Simulation summary

With HISS, we obtain for interstitial O near the interface of Al2O3 on cation-terminated In0.5Ga0.5As(001) (6.0 Å into the In0.5Ga0.5As from interface 2, the lower cation-terminated (001) face of In0.5Ga0.5As against Al2O3, bonded to 1 As + 1 Ga + 1 In at charge +2, bonded to 2 Ga + 2 In at charge -2) (remark: one site in one model; a metastable level in HSE06; its depth differs with its charge; the same calculation in HSE06 missed its lab check) a transition level above valence band of In0.5Ga0.5As (+2/+1) of 0.37 eV.